TiAlTa₂C₄ (space group No. 10) by rVV10 → calculated band gap 0.00 eV
PbB2ZrSO5 (space group P1) by DFT (PBEsol) → calculated band gap 3.16 eV
BeCd2O3 (space group Imm2) by DFT (PBEsol) → calculated band gap 0.45 eV
Au₂Ag₂In₃Sn₅ (space group No. 42) by hybrid DFT (HSE06) → calculated band gap 0.00 eV